{"formula": "gaseous YCp2(SH)⁻", "case": "doublet, anion of: bis(cyclopentadienyl)(sulfanyl)yttrium", "xc": "ωB97X-D3(BJ)", "shortest Y-C distance (center to ligand) [Å]": 2.614, "longest Y-C distance (center to ligand) [Å]": 2.670, "Y-S distance [Å]": 2.651, "Cp-Y-Cp angle [degrees]": 131, "smallest Cp-Y-S angle [degrees]": 107, "largest Cp-Y-S angle [degrees]": 111}